Calculated properties

formula; case; functional; remark; Bader atomic charge of the H atom taking part in the reaction, at the transition state [e]
a-HfO2 slab with 6.7 surface OH per nm²; "reaction C7H5O2* + H* → PhCOOH at a full inhibitor layer of benzoic acid (bound by PhCOOH + OH* → C7H5O2* + H2O; 5.0 per nm²), 1.19 nm² cell"; r²SCAN+rVV10; one patch of a glass that a learned potential made; 0.67